Simulation summary

Cr3Ga [Pm-3n], Ge substituting for Ga, 25% Ge
functional: rSCAN
density of states N(E) averaged over approximately EF ± 0.4 eV: 0.668 states/eV per atom

Sr₂SeS [P4/nmm, tetragonal], Sb replacing Se (Sb(Se)) (site 2 of 2), with 25% antimony
functional: DFT-PBE
remark: doubtful
net magnetic moment of the simulation cell (spin only): 0.299 μB
largest local spin magnetic moment μ_spin: 0.080 μB